First-principles data

Compound & Symmetry & Method & Energy of formation [eV/atom] & measured \\
\hline
Ca$_6$LaCu$_3$ & #186 & PBE & -0.06 & - \\
LiFe$_2$CrO$_4$ & #5 & PBE0 & -1.90 & - \\
strontium dihydroxide & #8 & r2SCAN+rVV10 & -1.97 & Sr(OH)2 (Pnma): formation enthalpy = -1.99 eV/atom (298 K) \\
Li$_3$PO$_2$F$_4$ & #40 & HSE06 & -2.75 & - \\
BeGeN2 & Cm & HSE06 & -0.65 & - \\
TaNiOs2 & Ama2 & r2SCAN & -0.20 & - \\
K3RuO4 & P-1 & r2SCAN & -1.45 & - \\
Rh2AlPb & P63/mmc & r2SCAN & -0.41 & - \\